{"formula": "In3GaN4", "sg": "R3m, No. 160", "case": "(11-20)-oriented surface, film thickness 8.6 Å", "xc": "PBE0", "E_vac − E_CBM [eV]": 4.1}
{"formula": "WMoSe4", "sg": "Pmma, No. 51", "case": "nanosheet, 1L", "xc": "PBE+D3(BJ)", "E_vac − E_CBM [eV]": 3.6}
{"formula": "CdZnSSe", "sg": "R3m, No. 160", "case": "(11-20)-oriented surface, film thickness 6.1 Å", "xc": "PBEsol", "E_vac − E_CBM [eV]": 4.0}
{"formula": "SnGe2S3", "sg": "P3m1, No. 156", "case": "(11-20)-oriented surface, film thickness 3.8 Å", "xc": "PBEsol", "E_vac − E_CBM [eV]": 3.8}
{"formula": "β-tin nitride", "case": "(0001)-oriented surface, film thickness 8.6 Å", "xc": "r2SCAN", "E_vac − E_CBM [eV]": 5.6}
{"formula": "AlN", "sg": "Fm-3m", "case": "(001) surface, 10.1 Å film", "xc": "HSE06@PBE", "E_vac − E_CBM [eV]": 1.2, "measured": "AlN (P63mc): electron affinity = 1.9 eV"}
{"formula": "Cd4ZnTe5", "sg": "R3m, No. 160", "case": "(11-20)-oriented surface, film thickness 4.5 Å", "xc": "PBEsol", "E_vac − E_CBM [eV]": 3.4}
{"formula": "BC15", "case": "sheet, close pair", "xc": "PBEsol", "E_vac − E_CBM [eV]": 5.1}